Compound & Space group & System & Method & Remark & Result \\
\hline
In$_3$GaSe$_3$S & Cm, monoclinic & +1.5% uniaxial strain along [001] & r²SCAN+D3(BJ) & - & longest Se–neighbour distance in the first coordination sphere 2.668 Å; average transverse strain -0.400 % \\
RbIF & I4/mmm & - & r2SCAN & - & calculated smallest valence-to-conduction band gap at the same k-point 1.900 eV \\
Mg5Pd & P-62m & - & SCAN+rVV10 & - & ΔE$_f$ -0.3 eV atom⁻¹ \\
VCrIr3Mn3 & P-6m2 & +1% uniaxial strain along [11-20] & HSE06 & doubtful: the cell isn't fully relaxed & calculated E$_{gap}$ 0.0 eV \\
K$_3$InI$_4$ & I4/mmm, tetragonal & +2% uniaxial strain along [100] & HSE06 & - & calculated E$_{gap}$ 2.9 eV \\
Cs$_2$SrCdCl$_6$ & Fm$\bar{3}$m, cubic & +1.6% biaxial strain in the (110) plane & PBEsol+D3 & - & calculated smallest valence-to-conduction band gap at the same k-point 4.162 eV \\
V$_2$AuCu & P4/mmm, tetragonal & - & r2SCAN & - & mass density 10.92 g/cm³; mean nearest-neighbor separation 2.610 Å; cell length a 2.636 Å; c 7.931 Å; avg. NN distance at the Au site (12 neighbors) 2.776 Å \\
PtPd$_2$ & P$\bar{3}$m1, trigonal & +3% biaxial strain in the (0001) plane, other dimensions held & SevenNet-0 (machine-learned potential) & without LO-TO splitting & ω$_{max}$(Γ) 128 cm⁻¹ \\